Computed values

| Crystal | System | Method | Remark | Loss of infrared intensity per cell, expressed as that of a single line of equal height [km/mol] |
|---|---|---|---|---|
| amorphous SiO2 with 4.1 OH/nm² | loss peak (mostly the O-H stretch of OH bonded to Si; the higher in wavenumber of 2 such) in the infrared difference spectrum (after less before, reacting groups only, field normal to the surface, 20 cm-1 line width) of the step O-H* + SiHCl3 → O-SiHCl2* + HCl, 1.5 nm² cell | r²SCAN+rVV10 | not checked against measurements; one small patch, and a learned potential made the glass; the product may have lower forms | 60 |
| otherwise H-saturated Si(110) surface | loss peak (mostly the Ge-H stretch of GeH bonded to Ge and two Si) in the infrared difference spectrum (after less before, reacting groups only, field normal to the surface, 20 cm-1 line width) of the step Cl* + H* → HCl(g) (at two bonded surface atoms (Ge-Cl and Ge-H)), 1.3 nm² cell | r²SCAN+rVV10 | not checked against measurements; this method's intensities are noisy on Si and Ge, and weak ones by twofold or more; the product may have lower forms | 12 |